At the r2SCAN meta-GGA level, Mo3RuB3 (molybdenum ruthenium boride) in Cmcm shows a mean atoms-in-molecules (AIM) basin volume for Mo of 12.7 Å³, a mean atoms-in-molecules (AIM) basin volume for Ru of 14.2 Å³ and a mean atoms-in-molecules (AIM) basin volume for B of 8.0 Å³.
According to r2SCAN meta-GGA, PrCm5N6 in C2/m has a total mag. moment w/o 4f contribution of 34.94 μB per formula unit, a μ₀M (excl. 4f moments) of 2.09 T and a percentage spin polarisation at E_F without 4f moments of 47.